Relaxed structures from a DFT study of these cases:
- solid Fe(C8H12ISi)2 (C8H12ISi has SMILES C[Si](C)(C)[c-]1ccc(I)c1); molecular crystal
- gaseous Fe(C8H12ISi)2 (C8H12ISi has SMILES C[Si](C)(C)[c-]1ccc(I)c1)

They can include metastable forms, forms that only their symmetry keeps from distorting, and reference structures, such as a clean host or a free molecule. Many lattices were held, and may come from another functional.

The crystal (Fe(C8H12ISi)2), relaxed in rev-vdW-DF2 with the lattice free:
{"group": "P2_1/c", "cell": {"a": 11.979, "b": 9.165, "c": 21.793, "beta": 120.39}, "sites": [["C", "4e", 0.0339, 0.6869, 0.9132], ["C", "4e", 0.052, 0.5757, 0.3074], ["C", "4e", 0.1094, 0.5859, 0.898], ["C", "4e", 0.122, 0.6799, 0.2909], ["C", "4e", 0.1249, 0.7278, 0.4737], ["C", "4e", 0.1458, 0.0072, 0.8672], ["C", "4e", 0.1932, 0.1171, 0.1167], ["C", "4e", 0.2017, 0.0459, 0.5976], ["C", "4e", 0.2173, 0.1638, 0.7323], ["C", "4e", 0.2442, 0.6075, 0.9481], ["C", "4e", 0.253, 0.7236, 0.9945], ["C", "4e", 0.2592, 0.6619, 0.3396], ["C", "4e", 0.2727, 0.5446, 0.3871], ["C", "4e", 0.3286, 0.5414, 0.8046], ["C", "4e", 0.4327, 0.6817, 0.275], ["C", "4e", 0.4636, 0.2275, 0.5686], ["Fe", "4e", 0.1624, 0.7057, 0.393], ["H", "4e", 0.0525, 0.0623, 0.2192], ["H", "4e", 0.0702, 0.509, 0.8538], ["H", "4e", 0.0779, 0.7381, 0.7491], ["H", "4e", 0.1016, 0.6391, 0.4987], ["H", "4e", 0.1449, 0.0293, 0.1292], ["H", "4e", 0.1624, 0.5591, 0.1033], ["H", "4e", 0.1649, 0.1061, 0.0603], ["H", "4e", 0.1672, 0.0606, 0.5405], ["H", "4e", 0.187, 0.2443, 0.7584], ["H", "4e", 0.1899, 0.0547, 0.7415], ["H", "4e", 0.2443, 0.5487, 0.7503], ["H", "4e", 0.2984, 0.0986, 0.1486], ["H", "4e", 0.2995, 0.0188, 0.338], ["H", "4e", 0.308, 0.0351, 0.6259], ["H", "4e", 0.3241, 0.1669, 0.7593], ["H", "4e", 0.3252, 0.5482, 0.9507], ["H", "4e", 0.347, 0.6769, 0.2211], ["H", "4e", 0.3629, 0.5037, 0.4316], ["H", "4e", 0.3867, 0.1567, 0.5656], ["H", "4e", 0.4029, 0.0241, 0.3015], ["H", "4e", 0.4224, 0.162, 0.0524], ["H", "4e", 0.4692, 0.5696, 0.2913], ["H", "4e", 0.4879, 0.1885, 0.5289], ["H", "4e", 0.4924, 0.245, 0.2286], ["I", "4e", 0.1037, 0.1885, 0.9109], ["I", "4e", 0.4253, 0.7023, 0.5831], ["Si", "4e", 0.1472, 0.1983, 0.6345], ["Si", "4e", 0.3916, 0.7296, 0.8392]]}

A free molecule (16 C, 1 Fe, 24 H, 2 I and 2 Si atoms), relaxed in rev-vdW-DF2:
45
pbc="F F F"
H -3.988 -3.198 1.175
H -3.22 -4.016 2.558
H -2.518 -4.168 0.928
H -3.03 -1.267 4.075
H -3.858 -0.514 2.695
H -2.316 0.153 3.269
H 0.241 -3.131 1.939
H -0.45 -3.057 3.573
H 0.344 -1.623 2.877
H 1.507 3.092 -3.253
H 0.803 1.506 -3.627
H 2.432 1.922 -4.217
H 3.808 3.395 -1.217
H 4.805 2.278 -2.182
H 4.53 1.962 -0.451
H 2.141 -1.101 -2.288
H 3.77 -0.584 -2.786
H 3.419 -0.883 -1.071
H -0.195 -0.526 -2.716
H -0.037 0.781 2.661
H 0.095 -2.178 -0.581
H 1.982 -0.099 1.074
H -3.258 0.539 0.238
H -0.101 3.143 -1.034
I -2.667 1.794 -2.847
I -2.034 3.361 1.732
C -3.019 -3.473 1.621
C -2.867 -0.784 3.098
C -0.304 -2.482 2.644
C 1.74 2.02 -3.365
C 4.058 2.333 -1.374
C 3 -0.474 -2.005
C -0.807 -0.538 -1.817
C 0.233 1.167 1.681
C -0.672 -1.411 -0.692
C 1.302 0.72 0.841
C -2.442 0.011 -0.254
C 0.216 2.43 -0.274
C -1.903 0.344 -1.539
C -0.439 2.224 0.983
C -1.681 -1.088 0.291
C 1.309 1.495 -0.379
Si -1.962 -1.947 1.932
Si 2.52 1.334 -1.799
Fe -0.489 0.536 -0.116

A free molecule (16 C, 1 Fe, 24 H, 2 I and 2 Si atoms), relaxed in rev-vdW-DF2:
45
pbc="F F F"
H 3.521 3.719 1.137
H 2.604 4.514 2.441
H 1.962 4.495 0.78
H 2.671 1.848 4.105
H 3.637 1.122 2.803
H 2.159 0.312 3.36
H -0.699 3.197 1.749
H -0.078 3.283 3.41
H -0.67 1.734 2.76
H -2.172 0.695 -2.424
H -3.472 0.369 -1.255
H -3.691 -0.061 -2.964
H -0.446 -1.777 -3.563
H -1.977 -2.441 -4.187
H -0.948 -3.421 -3.121
H -4.223 -2.561 -0.512
H -4.374 -3.001 -2.231
H -3.284 -3.922 -1.166
H 0.238 0.412 -2.73
H 0.001 -0.616 2.702
H -0.341 2.123 -0.703
H -2.035 -0.092 0.985
H 3.28 -0.111 0.386
H 0.536 -3.151 -0.837
I 2.977 -1.587 -2.641
I 2.349 -2.966 2.011
C 2.509 3.901 1.53
C 2.606 1.296 3.153
C -0.116 2.651 2.508
C -2.955 -0.026 -2.144
C -1.317 -2.399 -3.306
C -3.664 -2.914 -1.393
C 0.805 0.546 -1.812
C -0.171 -1.087 1.737
C 0.517 1.453 -0.743
C -1.247 -0.828 0.829
C 2.428 0.286 -0.164
C 0.097 -2.444 -0.135
C 1.988 -0.176 -1.446
C 0.66 -2.087 1.132
C 1.516 1.308 0.291
C -1.1 -1.665 -0.34
Si 1.623 2.28 1.89
Si -2.253 -1.741 -1.815
Fe 0.55 -0.47 -0.065
